IrP2 (space group Fdd2), wavelength: 630, thickness: 600, diameter: 10, bias: 0.5, gap: HSE06, bands: semilocal by HSE06, with r²SCAN's spin-orbit correction → calculated photodiode band gap 1.13 eV
InGeAsS (space group P63mc), wavelength: 580, thickness: 500, diameter: 5, bias: 0, gap: HSE06, bands: semilocal by HSE06, with r²SCAN's spin-orbit correction → calculated photodiode band gap 1.20 eV
MgSn₂O₅ (space group Cmc2₁), wavelength: 266, thickness: 1000, diameter: 30, bias: 2, gap: HSE06, bands: semilocal by HSE06, with r²SCAN's spin-orbit correction → calculated photodiode band gap 3.69 eV
Ba₇SrBi₄Al₄O₂₄ (space group P4̄3m), wavelength: 580, thickness: 500, diameter: 5, bias: 0, gap: HSE06, bands: semilocal, shift: -0.04 by HSE06, with r²SCAN's spin-orbit correction and a shift set by hand (remark: with an input set by hand) → calculated photodiode band gap 1.27 eV
BaSn₂O₅ (space group Pbam), wavelength: 266, thickness: 1000, diameter: 30, bias: 2, gap: HSE06, bands: semilocal by HSE06, with r²SCAN's spin-orbit correction → calculated photodiode band gap 3.22 eV
SrGe₂O₅ (space group Pbam), wavelength: 266, thickness: 1000, diameter: 30, bias: 2, gap: HSE06, bands: semilocal by HSE06, with r²SCAN's spin-orbit correction → calculated photodiode band gap 4.22 eV
CsZnInAs₂ (space group Pnma), wavelength: 850, thickness: 1500, diameter: 30, bias: 3, gap: HSE06, bands: hse06 by HSE06, with r²SCAN's spin-orbit correction → calculated photodiode band gap 0.72 eV
PtSiS₃ (space group C2/m), wavelength: 355, thickness: 2000, diameter: 50, bias: 3, gap: HSE06, bands: semilocal by HSE06, with r²SCAN's spin-orbit correction → calculated photodiode band gap 2.65 eV